* Cu₂FeGaS₄ (I4̄2m): r2SCAN meta-GGA volume 18.4 Å3/atom
* Ir₂MnSn (I4/mmm): r2SCAN meta-GGA volume 15.4 Å3/atom
* Lu3Sc2Al3O12 (Ia-3d): r2SCAN meta-GGA volume 11.4 Å3/atom
* KNa₂Sc₂TiSe₆ (C2/m): r2SCAN meta-GGA volume 23.5 Å3/atom
* BiRu₂O₅ (Pnma): r²SCAN+rVV10 volume 11.2 Å3/atom
* ordered Mg₀.₂₅Zn₀.₇₅S (C2): r2SCAN meta-GGA volume 17.8 Å3/atom
* Cr₂RuSb₆ (I4/mcm): r²SCAN+rVV10 volume 21.3 Å3/atom
* YCo(BO₃)₂ (R3̄): r²SCAN+U volume 9.7 Å3/atom
* Zr₄Sb₂O₁₁ (C2/c): r2SCAN meta-GGA volume 13.1 Å3/atom
* Fe₂AlO₄ (Imma): r²SCAN+U volume 10.2 Å3/atom
* Tl₂NiGeO₅ (P2₁/m): r²SCAN+U volume 14.6 Å3/atom
* NaCa2YFe2Nb2O12 (Cc): r²SCANh volume 11.6 Å3/atom
* Ru₃S (P4/nmm): r²SCAN+rVV10 volume 15.9 Å3/atom
* NiSc2SbO6 (R3): r²SCAN+U+rVV10 volume 12.3 Å3/atom
* ScTi₂Nb₅S₁₂ (P321): r2SCAN meta-GGA volume 18.4 Å3/atom
* YCr₂Mo₅O₁₂ (R3): r²SCAN+U volume 11.8 Å3/atom
* Hg₃Sb₂Se₃ (R3m): r²SCAN+D4 volume 29.9 Å3/atom
* Mn₂Pd₂Al (I4/mmm): r2SCAN meta-GGA volume 14.5 Å3/atom
* NbTeF2 (Immm): r²SCAN+rVV10 volume 20.3 Å3/atom
* AlNbMoO7 (P21212): r²SCAN+rVV10 volume 11.4 Å3/atom
* Ir₂VO₇ (P4/nmm): r²SCAN+rVV10 volume 12.0 Å3/atom
* Ti₅FeSb₃ (P6₃/mcm): r2SCAN meta-GGA volume 17.6 Å3/atom
* Bi₂CuInO₆ (P2₁/c): r²SCAN+rVV10 volume 13.5 Å3/atom
* In₂SiO₃ (P1): r2SCAN meta-GGA volume 16.4 Å3/atom